Simulation summary

Within r²SCAN, an O atom (bonded to 1 In and 2 Ga; 2.99 Å from the defect) at an O vacancy holding two H (charge 0; as two H on metals; the missing O was bonded to 3 Ga; nearest metals Ga at 1.9 Å, Ga at 2.0 Å, Ga at 2.1 Å, Ga at 3.7 Å and Ga at 3.9 Å) in a-InGaO (In:Ga = 1:5) (remark: such values missed their lab check; a learned potential made the glass) is found to have a C_Q (e²qQ/h) of ¹⁷O of 5.35 MHz and a quadrupole asymmetry parameter η of 0.71. Within r²SCAN, an O atom (bonded to 3 In and 1 Zn; 3.15 Å from the defect) at an O vacancy holding one H (charge -1; as H on metal; the missing O was bonded to 2 In and 2 Zn; nearest metals Zn at 1.8 Å, In at 1.8 Å, Zn at 2.3 Å, In at 2.3 Å and Zn at 3.3 Å) in a-InZnO (In:Zn = 2:1) (remark: such values missed their lab check; a learned potential made the glass; the structure isn't a minimum in HSE06; it may ionize in a larger cell; metals trap two of the electrons, and in HSE06 such forms are almost never as stable as charge +1) is found to have a C_Q (e²qQ/h) of ¹⁷O of 0.71 MHz and a quadrupole asymmetry parameter η of 0.66. Within ωB97M-V/SMD//B3LYP-D4 with no outer waters, [Ni(NH2OH)(OH)(H2O)4]+ in aqueous media (octahedral, triplet, ligand bound by 1 amine N, protonated at O on N; ligand, in any protonation state: hydroxylamine) is found to have a Wiberg bond order of the Ni–N(amine) bond of 0.23, a WBI of the Ni–O(hydroxide) bond of 0.26, a lowest Ni–OH2 Wiberg bond index of 0.14 and a WBI_max(Ni–OH₂) of 0.15. A C atom (in C4H11O2Si; bonded to 3 H and C; one of 2 alike) of the adsorbed product of the step O-Si(OEt)3* → O-SiH(OEt)2* + MeCH=O (earlier: Si(OEt)4 binds at O-H and loses OEt as EtOH) on α-cristobalite SiO2(101) with 4.9 single silanols per nm² (coverage 0.61 per nm²) was studied in PBEsol ΔSCF on r2SCAN+rVV10 geometries (remark: not checked against measurements; the product may have lower forms), where its carbon 1s binding-energy shift relative to gas-phase Si(OC2H5)4 C bonded to 3 H and C equals 0.10 eV. one Br atom on free-standing monolayer H-phase WS2 with the closest cross-face pair of S vacancies (translocation transition state) was studied in r2SCAN+rVV10 (remark: bonds of the sheet break open; new bonds form within the sheet; an electronic state is unsure), where its distance to the membrane center plane equals 0.02 angstrom, its q_Bader(Br) equals -0.50 e, its Br magnetic moment integrated in the PAW sphere equals 0.03 Bohr magnetons, its distance from the guest Br to the nearest W atom in the sheet equals 2.39 angstrom, its displacement of the most displaced sheet atom equals 1.43 angstrom and its energy cost of deforming the sheet equals 6.54 eV. Within PBEsol on HSE06 geometries, a nearest-neighbor Ta_{Zr}–N_{O} pair in monoclinic zirconium oxide (charge -1, spin 1/2, on the O site with 4 Zr at a mean 2.21 Å, about C1 symmetry, nucleus: Zr with 6 O at 2.08 to 2.29 Å and 1 N at 2.12 Å, 3.93 Å from the atom with the most spin) (remark: hardly checked against measurements for such a metal; the isotropic part lacks core polarization) is found to have an anisotropic component (A∥ − A_iso)/2 of the ⁹¹Zr hyperfine tensor of -1.30 MHz. Ga vacancy (V_Ga) near the heterojunction of pseudomorphic Al0.5Ga0.5N with GaN(0001) (6.2 Å into GaN from interface 1, Ga-face GaN (0001) / Al0.5Ga0.5N, 4-fold N coordination) was studied in HISS (remark: one site in one model; a metastable level in HSE06; the defect moves or rebonds away from this site; a broken-symmetry spin state; the same calculation in HSE06 missed its lab check), where its (+2/+1) charge transition level above the VBM of GaN equals 0.33 eV. The point defect Mo_{Al} in 2H-aluminium nitride (charge -1, spin 2, about C1 symmetry, nucleus: Al with 4 N at 1.86 to 1.91 Å, 3.17 Å from the atom with the most spin) was studied in PBEsol on HSE06 geometries, where its net spin within the atom's Voronoi cell equals 0.024 electrons. Within r²SCAN, P substituting for Si at the coincidence interface of Pnma NiSi(010) with Ta-terminated WC-type TaN(0001) (one solute atom per 1.42 nm², matched at 5:19 surface cells, rotated by 7.4°, TaN strained by 3.5% and -3%) (remark: not checked against measurements; an idealized interface, with no sites tried inside the TaN; the host has moments that may be an artifact; the conductor would break within itself first) is found to have a surface segregation energy of a substitutional solute from bulk NiSi onto the NiSi fracture surface (< 0 when bound) of -1.09 eV. The recoil ejection of Ga from the surface of GaN(0001), with three Cl for every four top Ga atoms (kick along the outward normal to the Ga atom, which has 3 Ga-N and 2 Ga-Cl bonds to the surface and lies 2.12 Å below the highest atom, 1.05 nm² cell at 0 K, one trajectory after a recoil of 7.093 eV) was studied in r2SCAN molecular dynamics (remark: may be off, as the trajectory didn't conserve energy well), where its potential energy gained by the system at time 219.34 fs equals 5.28 eV, its potential energy gained by the system at time 373.72 fs equals 5.89 eV, its potential energy gained by the system at time 424.24 fs equals 5.51 eV and its potential energy gained by the system at time 488.8 fs equals 6.17 eV. The point defect Pd_{Mg} in B1 magnesia (total magnetization (μB): 1 for q = +1, 2 for q = 0) was studied in HISS (remark: such values missed their lab check), where its emission bandwidth at 0 K for electron capture by a center of charge +1 equals 0.87 eV and its photoluminescence linewidth at 0 K for recombination of a valence-band hole with the defect in charge state 0 equals 0.75 eV. A Zn atom (bonded to 4 O at 1.87 to 2.04 Å) in a-GaZnO (Ga:Zn = 2:1) (undefected host, quenched structure no. 6) was studied in HSE06 on r2SCAN geometries (remark: such values missed their lab check; a learned potential made the glass), where its electric quadrupole interaction constant C_Q(⁶⁷Zn) equals -23.3 MHz.